{"compound": "gas-phase dissociative electron attachment e⁻ + nPrOH → nPr⁻ + OH", "system": "parent molecule: 1-propanol", "method": "r2SCAN-D4//ωB97X-D3(BJ)", "remark": "not checked against measurements", "thermodynamic energy threshold E_thr at 0 K [eV]": 3.90}
{"compound": "the gas-phase dissociative electron attachment e⁻ + C2HF3 → CF2=CH + F⁻", "system": "parent molecule: trifluoroethylene", "method": "B2GP-PLYP-D3(BJ)//ωB97X-D3(BJ)", "remark": "not checked against measurements", "thermodynamic energy threshold E_thr at 0 K [eV]": 1.72}